LaScAl4 [Pmma] by SevenNet-l3i5 (machine-learned potential) => enthalpy of formation -0.48 eV/atom
Ti7Bi [I4/mmm] by MACE-MPA-0 (machine-learned potential) => elastic stiffness constant C$_{11}$ 114.1 GPa, elastic stiffness constant C$_{12}$ 121.4 GPa, elastic stiffness constant C$_{13}$ 99.20 GPa, elastic stiffness constant C$_{33}$ 145.4 GPa, elastic stiffness constant C$_{44}$ 61.96 GPa
LuSe2 [Pmmn], +1.5% uniaxial strain along [100] by PET-OMat-S (machine-learned potential) => mean atomic volume 22.3 Å3/atom
barium vanadium nickel phosphide BaVNiP$_2$ [I$\bar{4}$m2], (001) biaxial strain, ε = +1% by GGA-PBEsol => ε$_⊥$ (normal to the (001) plane) -0.991 %
CdZnGe$_2$As$_4$ [I$\bar{4}$], ε_[001] = -0.8%, uniaxial by optPBE-vdW => strain energy per atom 0.260 meV atom⁻¹, applied uniaxial stress (σ > 0 for tension) -0.392 GPa
CuPtOCl$_2$ [C2/c], keeping the PdPtOCl$_2$ lattice by r2SCAN meta-GGA => mean NN distance 2.119 Å, mean bond length between the Cu site and its 2 nearest neighbours 2.026 Å
Zn3Sn2Se2Te3 [C2/m] by DFT-LDA => enthalpy of formation -0.24 eV/atom
Mn$_2$Pd$_3$Ag$_4$Au$_2$ intermetallic [C2/m], ferromagnetic order by r2SCAN meta-GGA => net magnetic moment μ 0.82 μ_B/atom
BaSeCl [C2/m] by r2SCAN meta-GGA => hole effective mass (harmonic mean over directions) 1.868 m_0
Hf$_2$Ga$_3$ intermetallic [Cmcm], ε_[010] = +0.75%, uniaxial by GGA-PBEsol => calculated energy band gap 0.00 eV
AlB$_5$N$_4$P$_2$ [P$\bar{6}$m2] by GW (G0W0 from HSE06) => calculated smallest valence-to-conduction band gap at the same k-point 1.966 eV
InTeCl [C2/m] by evGW0@PBEsol (remark: doubtful: the cells may differ in a second way, such as a distortion that only some of them made, so their differences needn't come from the stated change) => calculated energy band gap 2.45 eV